First-principles data

Formula & Symmetry & System & Method & Result \\
\hline
CaSn$_3$S$_4$ & Pm & - & r2SCAN+rVV10 & elastic constant C$_{11}$ 64.8 GPa; elastic constant C$_{12}$ 41.0 GPa; elastic constant C$_{13}$ 19.5 GPa; elastic constant C$_{22}$ 90.8 GPa; elastic constant C$_{23}$ 16.3 GPa; elastic constant C$_{33}$ 91.8 GPa \\
CaNi2O4 & Cmcm & - & r2SCAN+U & resistivity–mean free path product along the worst axis 114 ×10⁻¹⁶ Ω m²; spin polarisation of the current 100 % \\
MgRh8 & I4/mmm & - & r2SCAN & mean Bader atomic volume of magnesium 4.9 Å³; mean Bader atomic volume of rhodium 15.2 Å³ \\
ScMn2Pd9 & P4/mmm & - & r2SCAN & DOS(E$_F$) 0.71 per eV per atom \\
SrLaIn & P6$_3$/mmc & - & r2SCAN & incompressibility 35 GPa \\
Sr$_3$Ru$_2$Sn$_7$ & Cmmm & ruthenium-99 Mössbauer spectra & r2SCAN & isomer shift at Ru nuclei with respect to a metallic Ru absorber -0.49 mm/s; quadrupole coupling eQV_zz at the Ru site -0.20 mm/s; main component V$_{zz}$ of the EFG tensor at Ru -2.52 ×10²¹ V/m²; ruthenium electric field gradient (EFG) asymmetry parameter 0.79 \\
Zr$_5$BiAs$_2$ & I4/mcm & - & r2SCAN & n(Zr 4d) per atom summed over filled states 3.2; E$_F$-referenced center of mass of the occupied Zr 4d partial DOS -1.87 eV; n(Bi 6s) per atom summed over filled states 1.5; E$_F$-referenced center of mass of the occupied Bi 6s partial DOS -11.81 eV; n(Bi 6p) per atom summed over filled states 3.6; E$_F$-referenced center of mass of the occupied Bi 6p partial DOS -3.53 eV \\
Nb4SiSe8 & R3m & - & r2SCAN & net spin moment 0.0 μB/atom \\
C$_6$H$_{14}$F$_4$HfN$_2$O$_2$ & C2/c & - & r2SCAN+rVV10 & n(C 2p) per atom summed over filled states 2.8; occupied C 2p band center relative to the valence band maximum -4.51 eV; n(O 2p) per atom summed over filled states 4.7; occupied O 2p band center relative to the valence band maximum -3.34 eV; n(F 2p) per atom summed over filled states 5.6; occupied F 2p band center relative to the valence band maximum -2.72 eV \\
Cr$_3$RhP$_4$ & Pm & - & r2SCAN & cell volume per atom 14 Å^3/atom \\
Ca$_2$Pt$_4$Si$_3$Sb & P$\bar{4}$m2 & - & r2SCAN & elastic constant C$_{11}$ 168 GPa; elastic constant C$_{12}$ 83.2 GPa; elastic constant C$_{13}$ 118 GPa; elastic constant C$_{33}$ 185 GPa; elastic constant C$_{44}$ 37.6 GPa; elastic constant C$_{66}$ 15.8 GPa \\
Sr$_2$Sn$_3$O$_8$ & P6$_3$mc & - & r2SCAN + SOC & VB spin splitting 2 meV; conduction-band spin splitting 0.00 meV \\
RhIr$_5$Al$_6$ & Cmmm & iridium-193 Mössbauer spectra & r2SCAN & average isomer shift relative to Ir metal -0.50 mm/s \\
Ta$_3$Fe$_3$N & Fd$\bar{3}$m & - & r2SCAN & modulus of rigidity 129 GPa; elastic modulus 328 GPa; Poisson's coefficient ν 0.27; ρ 13 g/cc; bulk modulus 243 GPa; universal elastic anisotropy index 0.06 \\
IrPd$_2$Sn$_4$ & R$\bar{3}$m & - & r2SCAN & Ir-5d N(E$_F$) per eV per Ir atom 0.41; Pd-4d N(E$_F$) per eV per Pd atom 0.19; Sn-5s N(E$_F$) per eV per Sn atom 0.060; Sn-5p N(E$_F$) per eV per Sn atom 0.28 \\
HgNiF$_2$ & Fdd2 & - & r2SCAN+U shifted to the HSE06 gap & calculated absorption onset relative to the band gap 0.27 eV; photon energy at which the direct absorption coefficient reaches 10 μm⁻¹ 2.81 eV; α$_{direct}$ at λ = 589 nm 2.7 per μm; maximum theoretical PV efficiency for a 0.5-micrometer-thick absorber (direct absorption only) 22.2 % \\